DFT results

## amorphous InGaZnO4, O atom (bonded to 1 In, 1 Ga and 1 Zn; to 2 In, 1 Ga and 1 Zn without the defect; 2.68 Å from the defect) at interstitial H (charge -1; as a hydroxyl; nearest metals In at 2.5 Å, Ga at 2.6 Å, Ga at 2.7 Å, In at 2.8 Å and Ga at 2.9 Å)
r2SCAN meta-GGA results
remark: such values missed their lab check; a learned potential made the glass; metals trap two of the electrons, and in HSE06 such forms are almost never as stable as charge +1
NQCC C_Q for ¹⁷O: 3.68 MHz
EFG asymmetry parameter η: 0.68